Calculated properties

With r2SCAN+rVV10, we obtain for the antipolar Pbca phase of HfO2 with Er substituted on 6.25% of the cation sites and 1.56% of the O sites vacant for charge compensation (in-plane cell vectors of the polar phase's (001) plane scaled by -2% biaxial strain, own orientation of lowest energy, one special quasi-random Hf30Er2O63 cell) an average Bader charge of Er of 2.22 e, an average Bader charge of Hf of 2.72 e and an average Bader charge of O of -1.37 e.

Calculations on antipolar orthorhombic (Pbca) ZrO2 with Er on 6.25% of the cation sites and compensating vacancies on 1.56% of the O sites (clamped to the polar phase's (001) plane at 0% biaxial strain, in its own lowest orientation, one quasi-random Zr30Er2O63 cell) with r2SCAN+rVV10 yield an average Bader charge of Er of 2.20 e, an average Bader charge of Zr of 2.69 e and an average Bader charge of O of -1.35 e.